Simulation summary

With harmonic transition-state theory on rev-vdW-DF2, we obtain for cyclo[CH2CH2CH2CH2CH2CH]* → cyclo[CH2CH2CH2CH2CHCH]* + H* on Ru(10-15) (remark: this method missed its lab check on barriers) a log10 of the forward rate constant in s⁻¹ (200 °C) of 12.9, a log10 of the forward rate constant in s⁻¹ (300 °C) of 13.0, a log10 of the forward rate constant in s⁻¹ (400 °C) of 13.0 and a log10 of the backward rate constant in s⁻¹ (300 °C, per site at unit coverages) of 6.6.

With harmonic transition-state theory on r2SCAN+rVV10//rev-vdW-DF2, we obtain for the decomposition of surface-bound CH3CCH to surface-bound CH3CC and hydrogen adatom on Mo(321) (remark: the same calculation in rev-vdW-DF2 missed its lab check on barriers) a log10 of the forward rate constant in s⁻¹ (200 °C) of 7.0, a log10 of the forward rate constant in s⁻¹ (300 °C) of 8.1, a log10 of the forward rate constant in s⁻¹ (400 °C) of 8.8, a log10 of the backward rate constant in s⁻¹ (300 °C, per site at unit coverages) of 3.3 and a log10 of the reaction probability per collision from the gas (300 °C) of 0.0.